Computed values

Crystal; Symmetry; System; Theory; Remark; Log10 of the equilibrium pairing constant (the pairs' concentration over the product of the lone atoms', all per host atom, in dilute solution at 100 °C); Log10 of the equilibrium pairing constant (the pairs' concentration over the product of the lone atoms', all per host atom, in dilute solution at 400 °C)
cubic copper; Fm-3m, no. 225; N_i–S_Cu defect pair, 108-site supercell; PBEsol on rescaled r2SCAN geometries; "not checked against measurements; only an order of magnitude, with no vibrational entropy"; 2.7; 1.9